Simulation summary

According to r2SCAN+SOC, the In(Zn) defect (next to 4 Au, 4 Ir and 6 Zn) in Ir₂AuZn₃ (P4/mmm, no. 123) (1 in 12) has a near-Fermi-level density of states (DOS, window half-width ≈ 0.4 eV) of 0.299 states/eV per atom.

At the GGA-PBEsol level, Sc6CoNiIn4 (I4/mmm) shows a near-Fermi-level density of states (DOS, window half-width ≈ 0.4 eV) of 0.696 states/eV per atom, an electron spin polarization in an energy window around E_F of 5.90 % and a mixing enthalpy with respect to P4/mmm Sc₃CoIn₂ and P4/mmm Sc₃NiIn₂ of 0.328 meV/atom.

At the MGGAC level, MgPd3In3 (R-3m) shows a near-Fermi-level density of states (DOS, window half-width ≈ 0.4 eV) of 0.386 states/eV per atom.

At the AM05 level, the Au(Zn) defect (next to 4 Ag and 8 Zn) in Ag₄Zn₅ (I4/mmm, no. 139) (1 in 15) (remark: doubtful) shows a near-Fermi-level density of states (DOS, window half-width ≈ 0.4 eV) of 0.252 states/eV per atom.

According to HSE, the V(Ti)[0] defect (site 4 of 4) in HfTi₄C₂N₃ (R3m, no. 160) (40-atom cell) has a near-Fermi-level density of states (DOS, window half-width ≈ 0.4 eV) of 0.215 states/eV per atom.

At the HSE03 level, AgAl (P3m1) shows a near-Fermi-level density of states (DOS, window half-width ≈ 0.4 eV) of 0.278 states/eV per atom.

At the rev-vdW-DF2 level, the Hfᵢ[0] defect in Hf₃TaSe₈ (P3̄m1, no. 164) (36-atom cell) shows a near-Fermi-level density of states (DOS, window half-width ≈ 0.4 eV) of 0.278 states/eV per atom.

According to BEEF-vdW, Ta substituting for Sc (next to 4 Ag, 3 Ga and 1 Zn) in Sc4Ag2ZnGa (R-3m) (1 in 16) has a near-Fermi-level density of states (DOS, window half-width ≈ 0.4 eV) of 0.955 states/eV per atom.

At the HSE level, the B(Co)[0] defect (4-fold site) in Co₅B₂Si (Fmmm, no. 69) (32-atom cell) shows a near-Fermi-level density of states (DOS, window half-width ≈ 0.4 eV) of 0.188 states/eV per atom, an electron spin polarization in an energy window around E_F of 0.52 %, a total magnetic moment per cell of 23.78 μB and a largest on-site spin moment of 1.733 μB.

According to GGA-PBEsol, Hf substituting for Cd in CdSe (Fm-3m) (1 in 16) has a near-Fermi-level density of states (DOS, window half-width ≈ 0.4 eV) of 0.141 states/eV per atom.

According to vdW-DF-C09, the Pb(Mg) defect (6-fold site) in SrMg₅ (P6/mmm, no. 191) (1.67% Pb) has a near-Fermi-level density of states (DOS, window half-width ≈ 0.4 eV) of 0.571 states/eV per atom.

At the GGA-PBEsol level, SrLaIr (P2₁/m, no. 11) shows a near-Fermi-level density of states (DOS, window half-width ≈ 0.4 eV) of 0.554 states/eV per atom.

According to HISS, Ti₃Ge (Pm3̄n, no. 223) has a near-Fermi-level density of states (DOS, window half-width ≈ 0.4 eV) of 1.091 states/eV per atom.

At the r2SCAN+D3(BJ) level, Sb substituting for S (site 3 of 4) in Pt4S4Se3Te (Pm) (1 in 8) shows a near-Fermi-level density of states (DOS, window half-width ≈ 0.4 eV) of 0.210 states/eV per atom.

At the optPBE-vdW level, Pd₅HgSe (P4/mmm, no. 123) shows a near-Fermi-level density of states (DOS, window half-width ≈ 0.4 eV) of 0.390 states/eV per atom.

At the HSE level, the Oᵢ[0] defect in Ir₂CoNiAl₄ (P4/mmm, no. 123) (32-atom cell) shows a near-Fermi-level density of states (DOS, window half-width ≈ 0.4 eV) of 0.194 states/eV per atom, an electron spin polarization in an energy window around E_F of 15.35 %, a total magnetic moment per cell of 4.917 μB and a largest on-site spin moment of 1.420 μB.

At the HSE level, Sn4GeSi7 (Cm) shows a near-Fermi-level density of states (DOS, window half-width ≈ 0.4 eV) of 0.028 states/eV per atom.

According to HSE12s, the Ir(Pt) defect (site 4 of 4) in Ti₂Pt₉Zn (P4/mmm, no. 123) (1 in 18) has a near-Fermi-level density of states (DOS, window half-width ≈ 0.4 eV) of 0.411 states/eV per atom.

According to GGA-PBEsol, Zr₂Al₂Si₂C₅ (R3̄m, no. 166) has a near-Fermi-level density of states (DOS, window half-width ≈ 0.4 eV) of 0.143 states/eV per atom.

According to r²SCAN, a neutral Cu-on-Al antisite in Heusler HfCu2Al (Fm-3m) (32-atom cell) has a near-Fermi-level density of states (DOS, window half-width ≈ 0.4 eV) of 0.255 states/eV per atom.

According to LDA, Y₃NiSn₅ (P31m, no. 157) has a near-Fermi-level density of states (DOS, window half-width ≈ 0.4 eV) of 0.618 states/eV per atom.

According to r²SCAN, the Hf(V) defect in L12 VCo₃ (25% Hf) has a near-Fermi-level density of states (DOS, window half-width ≈ 0.4 eV) of 0.917 states/eV per atom.

According to r2SCAN+SOC, Ti₅NiSb₃ (P6₃/mcm, no. 193) has a near-Fermi-level density of states (DOS, window half-width ≈ 0.4 eV) of 0.718 states/eV per atom.

At the SOGGA level, the Pd(Pt) defect in TiNb₂Pt (P4₂/mmc, no. 131) (1 in 8) shows a near-Fermi-level density of states (DOS, window half-width ≈ 0.4 eV) of 0.878 states/eV per atom.